DFT results

[DFT-r2SCAN] amorphous InGaZnO4, Ga atom (neighbours O at 1.86, 1.90, 1.91 and 1.94 Å; nearest metal Zn at 2.94 Å; 2.05 Å from the defect) at an O vacancy (charge +1; the missing O was bonded to 2 In and 2 Ga; nearest metals In at 2.0 Å, Ga at 2.1 Å, Ga at 2.3 Å, In at 2.6 Å and Zn at 2.9 Å) (remark: a learned potential made the glass; it may ionize in a larger cell; this form is never the stable one in HSE06): s-orbital spin population in the atom's PAW sphere = 0.015 electrons, α minus β p-electron population in the atom's PAW sphere = 0.023 electrons, d-projected spin population within the atomic PAW sphere = 0.015 electrons